| crystal | symmetry | theory | remark | result |
|---|---|---|---|---|
| Na3LiI4 | R-3m | PBE0+D3(BJ)-ATM | - | calculated E_g^dir 5.364 eV |
| TiGeO4 | Cmmm | DFT-PBEsol | doubtful | static dielectric constant ε_0 65 |